First-principles data

Pt(111) with a quarter monolayer of O adsorbed at fcc hollows in a (2×2) pattern, surface Pt atom (bonded to 9 Pt, and to O of the adsorbate; 1.2 Å below the adsorbate-free surface's top heavy atom) beside reacted acetic acid (split into C2H3O (on O and Pt) and OH (on Pt)), 0.94 nm⁻² coverage; PBEsol ΔSCF on r²SCAN+rVV10 geometries (remark: other products may be lower); Pt 4f7/2 BE (vs. E_F, one-point calibration to experiment) 71.12 eV; Pt 4f7/2 BE shift from the substrate signal 0.06 eV